Computed values

Task: estimate the r2SCAN result for Li₂In₃ [P4/mbm, tetragonal].
Answer: magnetic moment per atom 0.00 Bohr magnetons per atom